Simulation summary

Crystal & Symmetry & Case & Method & Work function φ [eV] \\
\hline
Zn$_{4}$Rh$_{2}$Y & P4$_{2}$/mnm, tetragonal & (100) surface plane, slab thickness = 11.0 Å & BEEF-vdW & 4.28 \\